According to rev-vdW-DF2, the reaction of Al(CH3CH(CH2)CH3)2* with TiI4* to form Al(CH3CH(CH2)CH3)2I* and TiI3* on Al-terminated Al3Ti(110) has a Ti-I distance in the transition state (breaking bond) of 3.56 Å, a Al-I distance in the transition state (forming bond) of 2.90 Å, a magnitude of the transition state's imaginary frequency (rigid slab) of 26 cm-1, a net Bader charge on the adsorbate in the transition state of -1.40 e and a zero-point correction to the forward barrier of -0.01 eV.